## In5Al2As7 (space group I-4m2), Zn substituting for In (site 1 of 3), 1 in 10
r2SCAN results
remark: doubtful
net spin moment of the cell: 0.336 μB
largest spin moment on one atom: 0.049 μB

## Ge2Si3C3 (space group Amm2), neutral Ge interstitial, 32-atom cell
r2SCAN results
density of states within about 0.4 eV of the Fermi level: 0.161 states/eV per atom